First-principles data

mBJ run on LaMnO6Sb [P312, No. 149], biaxial ε_∥ = -3%, (10-10) plane finished: net magnetization = 0.33 μB per atom
mTASK run on BrClV [P3m1, No. 156] (remark: not the ground state) finished: net magnetization = 1.00 μB per atom
HSE12 run on copper(II) molybdate-III, biaxial ε_∥ = -4.5%, (010) plane (remark: not the ground state) finished: net magnetization = 0.17 μB per atom
rVV10 run on PtSTe3V [P3m1, No. 156] finished: net magnetization = 0.26 μB per atom
DFT-r2SCAN run on Mn2MoO6 [P-31m, No. 162] finished: net magnetization = 0.89 μB per atom
DFT-r2SCAN run on Co3Fe2Ge [P-3m1, No. 164] finished: net magnetization = 1.83 μB per atom
DFT-PBEsol run on Ti2CrN [P-3m1] finished: net magnetization = 0.00 μB per atom
r²SCAN+D3(BJ)-ATM run on O4Rb4Ru [C2/m, No. 12], sheared by +2.25% between the [100] and [010] axes finished: net magnetization = 0.22 μB per atom
DFT-r2SCAN run on CuInNi2 [P4/mmm, No. 123], fixed Pd2CuIn cell finished: net magnetization = 0.00 μB per atom
HSEsol run on GdIr2Si2 [I4/mmm], -1% biaxial strain in the (001) plane finished: net magnetization = 0.00 μB per atom
vdW-DF-cx run on MnNbO7Sc2 [Cm, No. 8] finished: net magnetization = 0.36 μB per atom
DFT (LDA) run on Cu2Sb-type manganese aluminum germanide, +2% (110) biaxial strain, out-of-plane dimension fixed finished: net magnetization = 0.69 μB per atom [expt.: unstrained MnAlGe (Cu2Sb type, P4/nmm): saturation moment per atom = 0.567 μB (spontaneous moment)]
r²SCAN+rVV10 run on Ca2Au2CoNiP4 [C222] finished: net magnetization = 0.15 μB per atom
PBEsol+SOC run on RuCuBi2O6 [R3], at 2 GPa (remark: not the ground state; doubtful: the run may have ended in a false, metastable or unconverged electronic or spin state) finished: net magnetization = 0.00 μB per atom
rVV10+SOC run on ReSeTe [P3m1], on the lattice of CrSeTe finished: net magnetization = 0.31 μB per atom
DFT-r2SCAN run on CuGe2MnSc [I-4m2, No. 119], fixed YCuMnGe2 cell finished: net magnetization = 0.75 μB per atom
DFT-PBEsol run on VMo2S3Se3 [P3m1] (remark: doubtful) finished: net magnetization = 0.07 μB per atom
WC run on In2Ti3 [R-3m, No. 166] finished: net magnetization = 0.26 μB per atom
r²SCAN+rVV10 run on Al2MnTe4 [I-42m, No. 121] finished: net magnetization = 0.00 μB per atom
DFT-r2SCAN run on Ni5PtRh2 [I4/mmm, No. 139] finished: net magnetization = 0.84 μB per atom
DFT-PBEsol run on F6In2MnZn [Fm-3m, No. 225], biaxial ε_∥ = +1%, (110) plane finished: net magnetization = 0.50 μB per atom
mTASK run on B2 CoFe [Pm-3m, No. 221], -3% (111) biaxial strain, out-of-plane dimension fixed finished: net magnetization = 2.44 μB per atom [expt.: unstrained CoFe (Pm-3m): saturation moment per atom = 2.42 μB (ordered alloy)]
TASK run on Cr2MnO6Sn [R3, No. 146] finished: net magnetization = 0.10 μB per atom
DFT-r2SCAN run on MoO6TiV2 [R3, No. 146], biaxial ε_∥ = -1.2%, (11-20) plane (remark: doubtful) finished: net magnetization = 0.20 μB per atom
r²SCAN+D3(BJ)-ATM run on cubic spinel MgO4V2, biaxial ε_∥ = +3%, (001) plane (remark: not the ground state) finished: net magnetization = 0.57 μB per atom
PBEsol+SOC run on BaRhCoP2 [I-4m2], on the lattice of BaRhCoAs2 finished: net magnetization = 0.14 μB per atom
optB86b-vdW run on CoV [Pm-3m, No. 221] finished: net magnetization = 0.92 μB per atom
DFT-r2SCAN run on Ni8Sn [I4/mmm, No. 139], biaxial ε_∥ = -3%, (001) plane finished: net magnetization = 0.43 μB per atom
DFT (LDA) run on MnPt [Pmma] finished: net magnetization = 0.00 μB per atom
DFT-r2SCAN run on MoFe2InN [P4/mmm] finished: net magnetization = 0.82 μB per atom
DFT (LDA) run on corundum-type V2O3 [R-3c] finished: net magnetization = 0.49 μB per atom
DFT-r2SCAN run on Mn3NPt antiperovskite (remark: not the ground state) finished: net magnetization = 2.22 μB per atom